First-principles data

According to r2SCAN+rVV10//rev-vdW-DF2, BH2N(C(CH3)(NCH(CH3)2))(CH(CH3)2) adsorbed on Cu(111) (remark: the same calculation in rev-vdW-DF2 missed its lab check) has an adsorption energy (negative values indicate binding) of -1.63 eV and a formation energy referenced to gas-phase BH3, NH3, CH4 and H2 of 4.57 eV.

According to ωB97M-V//r2SCAN+rVV10, SiMe3Cl adsorbed on β-Si3N4(0001) with 6.0 F and 6.0 NH per nm² (adsorbed as the whole molecule, 0.67 per square nanometre) (remark: not checked against measurements) has an E_ads (negative for stable adsorption) of -0.49 eV.

According to r2SCAN+rVV10, HfCp2Me2 adsorbed on amorphous SiO2 with 4.1 Si-CH3 per nm² (adsorbed as the whole molecule, 0.69 per square nanometre) (remark: not checked against measurements; one small patch, and a learned potential made the glass) has an E_ads (negative for stable adsorption) of -0.60 eV.

At the r2SCAN+rVV10 level, AlH3(NMe3) adsorbed on bare NiAl(110) (adsorbed as the whole molecule, 1.08 per square nanometre) (remark: this method missed its lab check) shows an E_ads (negative for stable adsorption) of -2.31 eV.

At the ωB97M-V//r2SCAN+rVV10 level, CF4 adsorbed on fluorinated α-Al2O3(0001), with 15.3 bridging F per nm² (coverage 0.73 per nm², intact) (remark: not checked against measurements) shows an E_ads (negative for stable adsorption) of -0.19 eV.

According to ωB97M-V//r2SCAN+rVV10, NF3 adsorbed on 4H-SiC(0001) with monolayer H termination of the top Si atoms (adsorbed as the whole molecule, 1.02 per square nanometre) (remark: not checked against measurements) has an E_ads (negative for stable adsorption) of -0.14 eV.

According to HSE06-D3//r2SCAN+rVV10, MeSH adsorbed on Si(100)-(2×1), with one OH and one H on each dimer, and every OH on the same side of the row (adsorbed as the whole molecule, 0.85 per square nanometre) (remark: not checked against measurements) has an E_ads (negative for stable adsorption) of -0.54 eV.

At the optB88-vdW//rev-vdW-DF2 level, SiHCl3 adsorbed on Mo(110) (remark: the same calculation in rev-vdW-DF2 missed its lab check; some starts fell apart, so it may be short-lived) shows an adsorption energy (negative values indicate binding) of -0.66 eV and a formation energy referenced to gas-phase HCl, SiH4 and H2 of -3.16 eV.

According to rev-vdW-DF2, SiCl3N(C(CH3)(NCH3))(CH3) adsorbed on Ni/Si-terminated NiSi(111) (remark: this method missed its lab check; a lower, chelated state may have been missed) has an adsorption energy (negative values indicate binding) of -1.23 eV and a formation energy relative to CH4(g), NH3(g), SiH4(g), HCl(g) and H2(g) of 0.23 eV.

At the r2SCAN+rVV10 level, atomic N adsorbed on bare hexagonal La2O3(0001) (coverage of 0.83 × 10¹⁴ cm⁻²) (remark: not checked against measurements; a bond of the surface opens) shows an E_ads (negative for stable adsorption) of -1.98 eV and an adsorption energy relative to ½ N2 of 2.81 eV.

At the optB88-vdW//rev-vdW-DF2 level, cyclo[CH2CH2CH2CHCH] adsorbed on Si-terminated MnP-type RhSi(011) (axes b < a < c) (remark: the same calculation in rev-vdW-DF2 missed its lab check) shows an adsorption energy (negative values indicate binding) of -1.16 eV and a formation energy (reference species: CH4(g), H2(g)) of 3.64 eV.

According to r2SCAN+rVV10//rev-vdW-DF2, NO adsorbed on Si-terminated Mo5Si3(110) (remark: the same calculation in rev-vdW-DF2 missed its lab check) has an adsorption energy (negative values indicate binding) of -2.88 eV and a formation energy referenced to gas-phase NH3, H2O and H2 of 1.58 eV.